Simulation summary

Task: estimate the r2SCAN result for orthorhombic NbW3C2N2 in Pmm2, #25 (remark: doubtful: it includes the strain energy of another functional's geometry).
Answer: formation energy -0.5 eV per atom